DFT results

At the HSE06 level, SrZnSeO5 (C2/c) (at the lattice parameters of SrZnTeO5) shows a calculated lowest direct band-gap energy E_dir of 1.983 eV.